DFT results

| formula | symmetry | case | theory | remark | log10 of the defect diffusion coefficient in cm²/s at 300 °C |
|---|---|---|---|---|---|
| cubic Zr3Al | Pm-3m, No. 221 | Zr interstitial | PBEsol + transition-state theory with r²SCAN vibrations | the same calculation in r2SCAN missed its lab check on diffusion in compounds; its lowest form is Zr on Al's site plus Al interstitial | -7.1 |